DFT results

crystal  space group  case  functional  remark  result
pair of neutral Zn and Pt atoms in vacuum  -  lowest electronic state found, unrestricted calculation  scalar-relativistic r²SCAN  -  spin-squared expectation value ⟨S²⟩ at 0.35 Å 2.01; spin-squared expectation value ⟨S²⟩ at 0.4 Å 2.01; spin-squared expectation value ⟨S²⟩ at 0.45 Å 2.00; spin-squared expectation value ⟨S²⟩ at 0.5 Å 0.00; spin-squared expectation value ⟨S²⟩ at 0.6 Å 0.00; spin-squared expectation value ⟨S²⟩ at 0.7 Å 0.00
monoclinic ZrO2  P2_1/c, monoclinic  oxygen–hydrogen complex (O_i–H_i), charge 0, spin 1/2, about C1 symmetry, nucleus: Zr with 8 O at 2.10 to 2.40 Å, 2.21 Å from the atom with the most spin  HSE06 hybrid DFT  this charge is never the stable one; the isotropic part lacks core polarization  ⁹¹Zr anisotropic hyperfine coupling constant b (A∥ = a + 2b) 0.54 MHz
product complex of the gas-phase silylation Al(CH3CH(CH3)O)(CH3)2 + Si2H6 → Al(SiH3)(CH3)2 + SiH3OCH(CH3)2  -  singlet state  PW6B95-D3(BJ)//ωB97X-D3(BJ)  not checked against measurements  298 K enthalpy referenced to the isolated reactants -34.7 kJ/mol
B33 TiNi  Cmcm  r2SCAN structure, axes a < c < b  r2SCAN meta-GGA  -  ρ₀λ product along a (constant mean free path approximation) 17.3 ×10⁻¹⁶ Ω m²; ρλ along the b axis at constant λ 27.8 ×10⁻¹⁶ Ω m²; ρλ along the c axis at constant λ 19.3 ×10⁻¹⁶ Ω m²; product of bulk resistivity and electron mean free path ρ_0λ (constant λ, conductivity averaged over directions) 20.6 ×10⁻¹⁶ Ω m²
B(OH)F-OSi(OH)3 + HF + H3O⁺ reaction in water (B-O cleavage, borosilicate glass cluster model)  -  associative mechanism, 3 additional explicit waters, preformed etchant complex at 1 mol/L  ωB97M-V/SMD//B3LYP-D4  this method missed its lab check  ΔG_RC relative to isolated reactants (T = 25 °C) 22.7 kJ/mol; Gibbs free energy of the first transition state (B-F bond formation and H transfer) relative to the separated reactants at 25 °C 33.0 kJ/mol; Gibbs free energy of the first intermediate (adduct) relative to the separated reactants at 25 °C 5.1 kJ/mol; relative Gibbs energy of TS2 (hydrogen transfer, 25 °C, separated reactants as zero) 13.0 kJ/mol; ΔG(separated reactants → adduct Int2) at 25 °C 6.6 kJ/mol; ΔG of the product complex vs. separated reactants (25 °C) -4.8 kJ/mol
Mo  Im-3m  B trapped at a vacancy, B next to 13 Mo  r2SCAN meta-GGA  -  ħω_min of the three B normal modes (frozen host) 24 meV; ħω_2 of B in the frozen host (ω_1 ≤ ω_2 ≤ ω_3) 28 meV; energy of the highest of the three local vibrational modes of B in a frozen host lattice 28 meV
reduced-density amorphous InGaZnO4 (ρ = 4.75 g cm⁻³)  -  In atom (neighbours O at 2.08, 2.09 and 2.16 Å; nearest metal Ga at 3.32 Å; 2.11 Å from the defect) with the most spin in its sphere at an O vacancy (charge +1; the missing O was bonded to 2 In and 1 Zn; nearest metals In at 2.1 Å, Zn at 2.5 Å, In at 2.5 Å, Ga at 3.1 Å and Ga at 3.6 Å)  r2SCAN meta-GGA  not checked against measurements; a learned potential made the glass; this method's Ga and In couplings were 30 to 70% too small in two measured radicals; the isotropic part lacks core polarization; this form is never the stable one in HSE06  isotropic hyperfine interaction with the indium-115 nucleus 5150 MHz; smallest-magnitude eigenvalue of the In-115 hyperfine matrix 5056 MHz; principal value of A(¹¹⁵In) with the second-largest magnitude 5058 MHz; A_max(¹¹⁵In) (hyperfine principal value of largest magnitude) 5335 MHz
gaseous CoCl2  -  10 Pa partial pressure, N2 buffer gas at 100 Pa  unimolecular rate theory on r²SCAN-D4//PBE0-D3(BJ)  the same calculation in ωB97M-V missed its lab check on main-group rates; faster routes may be missing  log10 of the upper limit to the total single-step unimolecular decomposition rate in s⁻¹ at 100 °C -51.0; log10 of the upper limit to the total single-step unimolecular decomposition rate in s⁻¹ at 200 °C -36.7; log10 of the upper limit to the total single-step unimolecular decomposition rate in s⁻¹ at 300 °C -27.6; log10 of the upper limit to the total single-step unimolecular decomposition rate in s⁻¹ at 400 °C -21.7
amorphous In-Ga-Zn oxide (In:Ga:Zn = 1:3:2)  -  O atom (bonded to 1 In and 2 Zn; 2.82 Å from the defect) at interstitial H (charge -1; as a hydroxyl; nearest metals Zn at 2.6 Å, In at 2.6 Å, In at 2.7 Å, Ga at 3.0 Å and Ga at 3.1 Å)  r2SCAN meta-GGA  not checked against measurements; a learned potential made the glass; metals trap two of the electrons, and in HSE06 such forms are almost never as stable as charge +1; without the cell's charged background, about 0.2 eV higher per unit of positive charge; with the core hole its sign may differ  initial-state chemical shift of the O 1s binding energy from its mean in the defect-free film -0.82 eV; initial-state ΔBE(O 1s) vs. the same atom without the defect -0.38 eV
zinc-blende GaAs  F-43m, cubic  substitutional zinc on the gallium site, at the chemical-potential limit giving the lowest formation energy, Δμ(Zn) = -0.22 eV, Δμ(Ga) = -0.68 eV (elemental references)  r²SCAN with HSE06 band edges  not checked against measurements  defect formation energy at the valence band maximum (q = -1) 0.54 eV; formation energy for E_F in the middle of the band gap -0.14 eV
wurtzite ZnO with 6.25% uncompensated vacancies on the oxygen sublattice  -  relaxed lattice, Zn48O45 simulation cell  DFT (PBEsol)  not checked against measurements  a-axis lattice constant 3.197 angstrom; c-axis lattice parameter 5.153 angstrom
amorphous In-Ga-Zn oxide (In:Ga:Zn = 5:1:3)  -  In atom (bonded to 5 O; to 6 O without the defect; 2.89 Å from the defect) at interstitial H (charge -1; as H on metal; nearest metals Zn at 1.7 Å, In at 1.9 Å, In at 2.9 Å, Zn at 3.1 Å and In at 3.5 Å)  HSE06 on r²SCAN geometries  such values missed their lab check, which had only other elements; a learned potential made the glass; usually not the lowest form at this charge; includes a lasting rearrangement of the glass  nuclear quadrupole interaction constant C_Q(¹¹⁵In) 322 MHz